Simulation summary

InGaZnO4 in a low-density amorphous state at 4.75 g/cm³, O atom (neighbours Ga at 1.83 Å (which has 4 O), Zn at 1.86 Å (3 O), Ga at 1.92 Å (3 O); 2.27 Å from the defect) at an O vacancy (charge 0; the missing O was bonded to 1 In, 1 Ga and 1 Zn; nearest metals Ga at 1.5 Å, In at 1.9 Å, Zn at 2.2 Å, Ga at 3.3 Å and Ga at 3.4 Å) | LAK with a full core hole on r2SCAN geometries (remark: such values missed their lab check; a learned potential made the glass) | E_onset(with defect) − E_onset(without defect) for the same atom's O K-edge absorption: -0.12 eV | O K-edge absorption centroid shift relative to the same atom without the defect: 0.15 eV
amorphous In-Ga oxide (In:Ga = 1:1), O atom (of a hydroxyl; neighbours In at 2.13 Å (which has 6 O), In at 2.13 Å (5 O); H at 0.982 Å; 0.98 Å from the defect) at interstitial H (charge +1; as a hydroxyl; nearest metals Ga at 2.4 Å, In at 2.7 Å, In at 2.8 Å, Ga at 3.1 Å and Ga at 3.3 Å) | r2SCAN with a full core hole (remark: such values missed their lab check; a learned potential made the glass) | E_onset(with defect) − E_onset(without defect) for the same atom's O K-edge absorption: 1.80 eV | O K-edge absorption centroid shift relative to the same atom without the defect: 0.76 eV
amorphous indium gallium zinc oxide with an atomic ratio of In:Ga:Zn = 1:1:2, O atom (neighbours Ga at 1.82 Å (which has 4 O), Zn at 1.92 Å (4 O), Zn at 1.95 Å (3 O); 3.47 Å from the defect) at an O vacancy (charge 0; the missing O was bonded to 2 In and 2 Zn; nearest metals Zn at 1.7 Å, In at 2.2 Å, In at 2.6 Å, Zn at 3.0 Å and Ga at 3.1 Å) | r2SCAN with half a core hole (remark: such values missed their lab check; a learned potential made the glass) | E_onset(with defect) − E_onset(without defect) for the same atom's O K-edge absorption: -0.03 eV | O K-edge absorption centroid shift relative to the same atom without the defect: 0.66 eV
a-InZnO (In:Zn = 1:1), O atom (neighbours In at 2.05 Å (which has 5 O), In at 2.09 Å (5 O), In at 2.18 Å (6 O); 2.54 Å from the defect) at an O vacancy (charge 0; the missing O was bonded to 4 In; nearest metals In at 1.9 Å, In at 2.1 Å, In at 2.2 Å, In at 2.4 Å and Zn at 3.5 Å) | r2SCAN with a full core hole (remark: such values missed their lab check; a learned potential made the glass; it may ionize in a larger cell) | E_onset(with defect) − E_onset(without defect) for the same atom's O K-edge absorption: -0.38 eV | O K-edge absorption centroid shift relative to the same atom without the defect: -0.27 eV
amorphous indium gallium zinc oxide with an atomic ratio of In:Ga:Zn = 4:2:3, O atom (neighbours Ga at 1.93 Å (which has 4 O), Zn at 1.94 Å (3 O), Zn at 2.00 Å (4 O), Zn at 2.16 Å (4 O); 2.61 Å from the defect) at an O vacancy (charge +2; the missing O was bonded to 2 In and 2 Zn; nearest metals Zn at 2.3 Å, In at 2.5 Å, Zn at 2.6 Å, In at 3.1 Å and In at 3.3 Å) | r2SCAN with half a core hole (remark: such values missed their lab check; a learned potential made the glass) | E_onset(with defect) − E_onset(without defect) for the same atom's O K-edge absorption: -0.26 eV | O K-edge absorption centroid shift relative to the same atom without the defect: -0.22 eV
a-InZnO (In:Zn = 1:3), O atom (of a hydroxyl; neighbours Zn at 1.98 Å (which has 4 O), Zn at 2.09 Å (4 O), Zn at 2.13 Å (5 O); H at 1.026 Å; 1.03 Å from the defect) at interstitial H (charge +1; as a hydroxyl; nearest metals Zn at 2.3 Å, Zn at 2.3 Å, Zn at 2.5 Å, Zn at 2.5 Å and In at 2.6 Å) | r2SCAN with half a core hole (remark: such values missed their lab check; a learned potential made the glass) | E_onset(with defect) − E_onset(without defect) for the same atom's O K-edge absorption: 1.93 eV | O K-edge absorption centroid shift relative to the same atom without the defect: 1.38 eV
amorphous In-Ga-Zn oxide (In:Ga:Zn = 1:3:6), O atom (of a hydroxyl; neighbours Ga at 1.91 Å (which has 5 O), In at 2.23 Å (6 O), Zn at 2.24 Å (6 O); H at 0.994 Å; 0.99 Å from the defect) at interstitial H (charge +1; as a hydroxyl; nearest metals Ga at 2.3 Å, Zn at 2.5 Å, In at 2.6 Å, In at 2.9 Å and Ga at 2.9 Å) | r2SCAN with a full core hole (remark: such values missed their lab check; a learned potential made the glass) | E_onset(with defect) − E_onset(without defect) for the same atom's O K-edge absorption: 1.93 eV | O K-edge absorption centroid shift relative to the same atom without the defect: 1.16 eV
amorphous In-Ga-Zn oxide (In:Ga:Zn = 3:1:2), O atom (neighbours Ga at 1.89 Å (which has 4 O), Ga at 1.90 Å (3 O), Zn at 2.05 Å (4 O), Zn at 2.37 Å (4 O); 2.36 Å from the defect) at an O vacancy (charge 0; the missing O was bonded to 1 In, 1 Ga and 2 Zn; nearest metals Ga at 1.7 Å, In at 1.9 Å, Zn at 2.4 Å, Zn at 2.9 Å and Zn at 2.9 Å) | LAK with a full core hole on r2SCAN geometries (remark: such values missed their lab check; a learned potential made the glass; includes a lasting rearrangement of the glass) | E_onset(with defect) − E_onset(without defect) for the same atom's O K-edge absorption: 0.02 eV | O K-edge absorption centroid shift relative to the same atom without the defect: -0.30 eV
am-In2O3, O atom (neighbours In at 2.09 Å (which has 6 O), In at 2.09 Å (5 O), In at 2.23 Å (5 O); 3.59 Å from the defect) at an O vacancy (charge +2; the missing O was bonded to 3 In; nearest metals In at 2.5 Å, In at 2.9 Å, In at 3.2 Å, In at 3.6 Å and In at 3.8 Å) | LAK with a full core hole on r2SCAN geometries (remark: such values missed their lab check; a learned potential made the glass; includes a lasting rearrangement of the glass) | E_onset(with defect) − E_onset(without defect) for the same atom's O K-edge absorption: -0.03 eV | O K-edge absorption centroid shift relative to the same atom without the defect: 0.08 eV
amorphous indium gallium zinc oxide with an atomic ratio of In:Ga:Zn = 2:1:2, O atom (neighbours Ga at 1.80 Å (which has 4 O), Zn at 1.91 Å (4 O), Zn at 1.94 Å (4 O); 3.54 Å from the defect) at an O vacancy (charge +2; the missing O was bonded to 1 In and 3 Zn; nearest metals Zn at 1.8 Å, Zn at 2.7 Å, In at 3.1 Å, Zn at 3.5 Å and Ga at 3.6 Å) | LAK with a full core hole on r2SCAN geometries (remark: such values missed their lab check; a learned potential made the glass; includes a lasting rearrangement of the glass) | E_onset(with defect) − E_onset(without defect) for the same atom's O K-edge absorption: -0.68 eV | O K-edge absorption centroid shift relative to the same atom without the defect: 0.15 eV
amorphous indium gallium zinc oxide with an atomic ratio of In:Ga:Zn = 3:1:1, O atom (neighbours Ga at 1.91 Å (which has 5 O), Zn at 1.98 Å (4 O), Zn at 2.06 Å (5 O), In at 2.08 Å (6 O); 3.38 Å from the defect) at an O vacancy (charge 0; the missing O was bonded to 2 In and 1 Zn; nearest metals In at 1.7 Å, Zn at 1.8 Å, In at 1.9 Å, In at 3.3 Å and Zn at 3.3 Å) | r2SCAN with a full core hole (remark: such values missed their lab check; a learned potential made the glass; it may ionize in a larger cell; includes a lasting rearrangement of the glass) | E_onset(with defect) − E_onset(without defect) for the same atom's O K-edge absorption: -0.11 eV | O K-edge absorption centroid shift relative to the same atom without the defect: 0.29 eV
amorphous indium gallium zinc oxide with an atomic ratio of In:Ga:Zn = 2:2:1, O atom (of a hydroxyl; neighbours Ga at 1.92 Å (which has 5 O), Zn at 2.00 Å (4 O); H at 0.995 Å; 1.0 Å from the defect) at interstitial H (charge +1; as a hydroxyl; nearest metals Ga at 2.3 Å, Zn at 2.5 Å, Zn at 2.9 Å, In at 3.0 Å and In at 3.1 Å) | r2SCAN with half a core hole (remark: such values missed their lab check; a learned potential made the glass) | E_onset(with defect) − E_onset(without defect) for the same atom's O K-edge absorption: 1.93 eV | O K-edge absorption centroid shift relative to the same atom without the defect: 1.22 eV